- BiIn2S4 (space group Imma), (110) surface: r²SCAN+rVV10 surface energy per unit area 0.35 J/m^2
- Ca2HfO4 (space group Pbca), (0 0 1) face: DFT (r2SCAN) surface energy per unit area 1.00 J/m^2
- Ga9Ru2Y3 (space group Immm), (0 0 1) face: DFT (r2SCAN) surface energy per unit area 1.24 J/m^2
- AlGaN2 (space group Pna2_1), (3 2 0) face: r²SCAN+rVV10 surface energy per unit area 2.45 J/m^2